{"formula": "4H-SiC", "sg": "P63mc", "case": "As on Si's site next to Sc on Si's site, 4H polytype, charge +1, spin 1/2, on the hexagonal site of Si and the quasi-cubic site of Si, about Cs symmetry, nucleus: Sc with 5 C at 2.09 to 2.89 Å, part of the defect, 2.16 Å from the atom with the most spin", "xc": "DD-PBE0 on HSE06 geometries", "remark": "transition-metal guests' couplings missed their lab check", "⁴⁵Sc isotropic hfc constant [MHz]": 40.0, "axial ⁴⁵Sc HFC parameter b (A∥ = A_iso + 2b) [MHz]": 30.6}
{"formula": "orthorhombic hafnia (HfO2)", "sg": "Pca21", "case": "substitutional Ta on the Hf site adjacent to substitutional Sc on the Hf site, charge -1, spin 1/2, about C1 symmetry, nucleus: Sc with 7 O at 2.12 to 2.34 Å, part of the defect, 3.67 Å from the atom with the most spin", "xc": "DD-PBE0 on HSE06 geometries", "remark": "transition-metal guests' couplings missed their lab check; the electron may be partly the host's own", "⁴⁵Sc isotropic hfc constant [MHz]": 0.42, "axial ⁴⁵Sc HFC parameter b (A∥ = A_iso + 2b) [MHz]": 0.41}
{"formula": "w-aluminum nitride", "case": "substitutional Sc on the Al site adjacent to substitutional Ca on the Al site, charge +1, spin 1, about Cs symmetry, nucleus: Sc with 4 N at 2.02 to 2.08 Å, part of the defect, 4.7 Å from the atom with the most spin", "xc": "r²SCAN on HSE06 geometries", "remark": "transition-metal guests' couplings missed their lab check", "⁴⁵Sc isotropic hfc constant [MHz]": -0.12, "axial ⁴⁵Sc HFC parameter b (A∥ = A_iso + 2b) [MHz]": 0.03}